Within DFT (PBE), TaNbNi6 (Pmm2) (+0.75% biaxial strain in the (100) plane) is found to have a longest distance from Ta to its first shell of neighbours of 2.658 Å and a strain normal to the (100) plane of -0.574 %.